LaNbAl4 [#216]
functional: hybrid DFT (HSE06)
mean atomic volume: 19 Å³ per atom